Computed values

crystal & symmetry & theory & result \\
\hline
orthorhombic La3 P2 Te1 & Immm, no. 71 & r2SCAN+rVV10 & E$_{F}$-referenced center of mass of the occupied Te 5s partial DOS -11.91 eV; per-atom electron population of the occupied Te(5p) states 4.3; E$_{F}$-referenced center of mass of the occupied Te 5p partial DOS -3.68 eV \\
rhombohedral As1 Si3 Te4 Y8 & R$\bar{3}$m, no. 166 & r2SCAN+rVV10 & E$_{F}$-referenced center of mass of the occupied As 4p partial DOS -2.91 eV; per-atom electron population of the occupied Te(5s) states 1.6; E$_{F}$-referenced center of mass of the occupied Te 5s partial DOS -12.08 eV; per-atom electron population of the occupied Te(5p) states 4.6; E$_{F}$-referenced center of mass of the occupied Te 5p partial DOS -3.72 eV \\
monoclinic C3 La2 W2 & P2$_{1}$/c, no. 14 & DFT (r2SCAN) & E$_{F}$-referenced center of mass of the occupied C 2p partial DOS -3.98 eV \\
hexagonal Cs1 Se2 Yb1 & P6$_{3}$/mmc, no. 194 & r2SCAN+rVV10 & E$_{F}$-referenced center of mass of the occupied Se 4p partial DOS -1.55 eV \\